Calculations on Nb2MoO8 in Cmm2 with HSE06+BSE yield a binding energy of the lowest direct exciton of 0.604 eV.

Experimentally, unstrained GeO2 (quartz, P3121) has a refractive index of 1.735. Calculations on α-cristobalite GeO2 in P41212 (+3% biaxial strain in the (110) plane, other dimensions held) with HSE06+BSE yield a binding energy of the lowest direct exciton of 0.959 eV and a refractive index at 589 nm with excitons of 1.749.

Calculations on TlTaF6 in R-3m with G0W0+BSE yield a binding energy of the lowest direct exciton of 2.274 eV, an energy of the lowest bright exciton of 7.363 eV and a refractive index at 589 nm with excitons of 1.607.

With HSE06+BSE, we obtain for Na2Hf2O5 in #12 ([100] axis strained uniaxially by +1.5%) a binding energy of the lowest direct exciton of 0.717 eV, an energy of the lowest bright exciton of 4.339 eV and a refractive index at 589 nm with excitons of 1.825.